DFT results

According to r2SCAN+rVV10, a single Cu adatom on Cu(111) under 1.5% of biaxial compression has a closest Cu separation at the energetically most favourable adsorption site of 2.35 angstrom, an adatom z coordinate at its ground-state site, with the clean surface's topmost atom at z = 0 of 1.83 angstrom, a Bader charge in the most favourable adsorption site of 0.06 e, a magnitude of the Hirshfeld atomic spin population N↑ − N↓ of the adatom at the minimum-energy site of 0.00 Bohr magnetons and a ΔE$_{hcp}$-fcc of 0.013 eV.